DFT results

PBE run on Mg2SnSiN4 (C2, No. 5), aluminum atom occupying a silicon lattice site, 1 out of 4 (remark: doubtful: it includes the strain energy of another functional's geometry) finished: energy of substitution = 1.9 eV
LDA run on Cd3HgS2Se2 (Pmm2, No. 25), antimony atom occupying a sulfur lattice site (next to 2 Cd and 2 Hg), 1 out of 8 (remark: doubtful: it includes the strain energy of another functional's geometry) finished: energy of substitution = 2.0 eV
PBEsol run on SnGeS3Se (P1), Cl substituting for S (site 1 of 3), 1 in 18 finished: energy of substitution = 0.1 eV
PBEsol run on Li2ZnCl4 (I41/amd), S substituting for Cl, 1 in 16 finished: energy of substitution = 2.9 eV
PBEsol run on Ti3HfCN3 (R3m, No. 160), vanadium atom occupying a titanium lattice site (site 1 of 3), +4.5% biaxial strain in the (0001) plane, 1/12 doping finished: energy of substitution = 1.7 eV
MACE-MPA-0 (machine-learned potential) run on TiTaC2 (R-3m), V substituting for Ta, 1 in 8 finished: energy of substitution = 0.3 eV
RPBE run on BiRuO3 (R3c, No. 161), tin atom occupying a bismuth lattice site, 1 out of 6 (remark: doubtful: it includes the strain energy of another functional's geometry) finished: energy of substitution = -0.3 eV
PBE run on LaTa3O9 (C2/m, No. 12), chlorine atom occupying an oxygen lattice site (site 2 of 7), 1 out of 18 (remark: doubtful: it includes the strain energy of another functional's geometry) finished: energy of substitution = 3.3 eV
PBE run on SrHBr (P4/nmm, No. 129), tellurium atom occupying a bromine lattice site, 1 out of 16 finished: energy of substitution = 2.9 eV
SevenNet-0+D3(BJ) (machine-learned potential) run on rutile HfO2, nitrogen atom occupying an oxygen lattice site, 1 out of 16 finished: energy of substitution = 5.3 eV
PBEsol run on Sr2ZrTiO6 (I4/m, No. 87), calcium atom occupying a strontium lattice site, 1 out of 6 finished: energy of substitution = 0.3 eV
PET-OMat-S (machine-learned potential) run on R8 Si (R-3), As substituting for Si (site 1 of 2), 1 in 32 finished: energy of substitution = 0.1 eV
PET-OMat-S (machine-learned potential) run on InGaAl2O6 (Cm, No. 8), lead atom occupying an indium lattice site, 1 out of 4 finished: energy of substitution = 2.8 eV
PET-OMat-S (machine-learned potential) run on NiCo2S4 (I4_1/amd, No. 141), germanium atom occupying a cobalt lattice site, 1 out of 8 finished: energy of substitution = 0.5 eV
PBE run on MnTe (P-3m1, No. 164), zinc atom occupying a manganese lattice site, -3% biaxial strain in the (0001) plane, 1/18 doping finished: energy of substitution = 0.3 eV
PBE run on rock-salt TiN (Fm-3m, No. 225), manganese atom occupying a titanium lattice site, 1 out of 16 (remark: doubtful: a missing or small moment may come from starting with too little spin, or none) finished: energy of substitution = 3.7 eV
TPSS run on vacancy-ordered double perovskite Cs2PtBr6 (Fm-3m, No. 225), indium atom occupying a platinum lattice site, 1 out of 4 (remark: doubtful: it includes the strain energy of another functional's geometry) finished: energy of substitution = -1.2 eV
PBEsol run on KFeCl4 (P21/c), S substituting for Cl (site 2 of 4), 1 in 16 finished: energy of substitution = 2.2 eV
PBE run on Ga4PN3 (P-43m, No. 215), sulfur atom occupying a nitrogen lattice site, 1 out of 12 (remark: doubtful: it includes the strain energy of another functional's geometry) finished: energy of substitution = -0.6 eV
PBEsol run on ZrAgCu4 (F-43m, No. 216), tungsten atom occupying a zirconium lattice site, 1 out of 4 finished: energy of substitution = 3.3 eV
PET-OMat-S (machine-learned potential) run on LaTaN2O (Fmmm, No. 69), carbon atom occupying a nitrogen lattice site (6-fold site), 1 out of 12 finished: energy of substitution = 3.3 eV
r²SCAN+rVV10 run on MoSnS4 (P-6m2, No. 187), bismuth atom occupying a tin lattice site, 1 out of 4 (remark: doubtful: it includes the strain energy of another functional's geometry) finished: energy of substitution = 1.6 eV
r2SCAN run on δ′-NbN, bismuth atom occupying a niobium lattice site, 1 out of 18 finished: energy of substitution = 6.8 eV
PBE run on Ta2SiGe (Imm2), Ga substituting for Si, 1 in 8 finished: energy of substitution = 0.3 eV
r²SCAN+D3(BJ) run on TiMo2TaS8 (Pmm2), P substituting for S (next to 1 Mo and 2 Ti), 1 in 32 finished: energy of substitution = 1.5 eV
PBE run on InGaZnO4 (R3m), Sn substituting for Ga, 1 in 4 finished: energy of substitution = 1.8 eV
LDA run on SnGeSe2 (Pmn2_1, No. 31), chlorine atom occupying a selenium lattice site (next to 3 Ge), 1 out of 16 (remark: doubtful) finished: energy of substitution = -0.2 eV
r2SCAN run on Th4AsP3 (Im-3m), Ge substituting for As, 1 in 4 finished: energy of substitution = 1.5 eV
r2SCAN run on TiHfCN (R3m, No. 160), zirconium atom occupying a hafnium lattice site, 1 out of 7 (remark: doubtful) finished: energy of substitution = 0.3 eV
revPBE+D3(BJ) run on Ga3Al2As5 (R3m, No. 160), selenium atom occupying an arsenic lattice site (site 1 of 5), 1 out of 20 (remark: doubtful: it includes the strain energy of another functional's geometry) finished: energy of substitution = 0.4 eV
r2SCAN run on MnAlO3 (P-1, No. 2), fluorine atom occupying an oxygen lattice site (site 2 of 3), 1 out of 18 finished: energy of substitution = -0.5 eV
MACE-MPA-0 (machine-learned potential) run on KNO3 (R3m), Sr substituting for K, 1 in 7 finished: energy of substitution = -2.1 eV